Simulation summary

* hexagonal TiMnN2 (P6_3mc, No. 186): DFT (r2SCAN) enthalpy of formation -1.22 eV per atom
* rhombohedral AlGaPd (R-3m, No. 166): DFT (r2SCAN) enthalpy of formation -0.54 eV per atom
* orthorhombic RhMg2H4 (Immm, No. 71): DFT (r2SCAN) enthalpy of formation -0.36 eV per atom
* tetragonal In2Co (P4/mmm, No. 123), NSP calculation: DFT (r2SCAN) enthalpy of formation 0.05 eV per atom
* monoclinic SnAlInO4 (C2/m, No. 12): DFT (r2SCAN) enthalpy of formation -2.18 eV per atom
* triclinic Cr3O5 (P-1, No. 2): r²SCAN+U enthalpy of formation -2.18 eV per atom
* InHfPSe6 (C2/m): r²SCAN+rVV10 enthalpy of formation -0.72 eV per atom
* monoclinic NiSr3O5 (P2_1/m, No. 11): r²SCAN+U enthalpy of formation -2.31 eV per atom
* NaMnMoO5 (Cm): r²SCAN+U enthalpy of formation -1.97 eV per atom
* monoclinic AlAg3P2 (P2, No. 3): r²SCAN+rVV10 enthalpy of formation -0.16 eV per atom
* cubic calcium disulfide (CaS2) (Pa-3, No. 205): DFT (r2SCAN) enthalpy of formation -1.55 eV per atom
* hexagonal PtMn6Si (P-6m2, No. 187): DFT (r2SCAN) enthalpy of formation -0.29 eV per atom
* cubic Ni4Si3 (I-43d, No. 220): DFT (r2SCAN) enthalpy of formation -0.30 eV per atom
* tetragonal GaZn2SbN4 (I-4m2, No. 119): r²SCAN+rVV10 enthalpy of formation 0.08 eV per atom
* TiSb2O7 (Pnma), no spin: r²SCAN+rVV10 enthalpy of formation -2.03 eV per atom
* hexagonal Sc2SiSe5 (P6_3/mmc, No. 194): r²SCAN+rVV10 enthalpy of formation -1.27 eV per atom
* Li4CrNbW2O12 (P1): r²SCAN+U enthalpy of formation -2.46 eV per atom
* SrZrO3 (P63/mmc): DFT (r2SCAN) enthalpy of formation -3.31 eV per atom [measured: SrZrO3 (Pnma): formation enthalpy = -422.6 kcal/mol (298 K)]
* trigonal Ti15ScN16S8 (P3m1, No. 156): DFT (r2SCAN) enthalpy of formation -1.60 eV per atom
* triclinic ZrNiZnO5 (P-1, No. 2): r²SCAN+U enthalpy of formation -2.10 eV per atom
* chromium germanium carbide MAX phase (P6_3/mmc, No. 194), NSP calculation: DFT (r2SCAN) enthalpy of formation 0.07 eV per atom
* Al2TiTe5 (C2/m): r²SCAN+rVV10 enthalpy of formation -0.61 eV per atom
* zinc-blende gadolinium monoxide: DFT (r2SCAN) enthalpy of formation -2.90 eV per atom
* monoclinic In2SiTe5 (Cc, No. 9): r²SCAN+rVV10 enthalpy of formation -0.27 eV per atom